HSE06 gives Sb substituting for Sn in MnZnSnO4 (space group Imma) (1 in 4) (remark: doubtful: the cell's symmetry or starting geometry may have kept it from a lower structure) an electronic density of states near the Fermi level (within about 0.4 eV) of 0.044 states/eV per atom, a net spin magnetisation per cell of 0.000 μB and a maximum local spin moment of 4.407 μB. PET-OMat-S (machine-learned potential) predicts that W5MoTa12 (space group P-1, #2) (close pair) has a pair binding energy (negative = bound) of 0.009 eV. HSE06 gives the (100) surface of In2Al3P2As3 (space group C2) (9.1 Å film) an ionisation energy of 4.94 eV. PBEsol predicts that Ga3Ba4Ge (space group Pmm2, #25) has an electronic density of states near the Fermi level (within about 0.4 eV) of 0.911 states/eV per atom. r2SCAN predicts that a Rh3Ru(100) slab (space group I4/mmm, #139) (3.8 Å film) has a surface formation energy of 2.74 J/m2. r2SCAN predicts that the point defect Na_Li in CdLiRb2F6 (space group Fm-3m, #225) (1 in 4) has a lattice parameter a of 8.478 Å, a mean dopant-site bond length (CN = 6) of 2.166 Å and a volumetric strain based on volume per atom of 2.986 %. rSCAN predicts that Br substituting for O (4-fold site) in Zr3GeO8 (space group Fmm2) (1 in 16) has a net spin magnetisation per cell of 1 μB and a maximum local spin moment of 0.308 μB. r2SCAN predicts that a neutral As-on-P antisite (site 5 of 6) in Nb4AsP3 (space group Cm) (32-atom cell) has an electronic density of states near the Fermi level (within about 0.4 eV) of 0.242 states/eV per atom.